DFT results

DFT (LDA) run on AgAuZnGeSe₄ [No. 82] (remark: doubtful: the cell and its end members may not have kept one structure) finished: mixing energy relative to Ag₂ZnGeSe₄ and Au₂ZnGeSe₄ in the I4̄ structure = 0.498 meV per atom
DFT-PBEsol run on Li₂RaSnSe₄ [No. 121] finished: bulk modulus = 34 GPa
rev-vdW-DF2 run on SrGeTeO₆ [No. 149], using the SrSnTeO₆ cell parameters finished: computed band gap Eg = 2.26 eV
DFT-PBEsol run on Rb₂SeCl₄I₂ [No. 139] finished: enthalpy of formation = -1.09 eV/atom
DD-r²SCANH run on K₂RbSc₃Se₆ [No. 8] finished: computed minimum direct band gap = 3.500 eV
PET-MAD-S 1.6 (machine-learned potential) run on NaAlPo₂ [No. 140] finished: enthalpy of formation = -0.60 eV/atom
DFT-HSE06 run on LaRh₂Zn₄ [No. 139] (remark: without LO-TO splitting) finished: ω_max(Γ) = 240 1/cm
PET-OMAD-S (machine-learned potential) run on Ba2Au3Ga [Pmm2] (remark: without LO-TO splitting) finished: ω_max(Γ) = 177 1/cm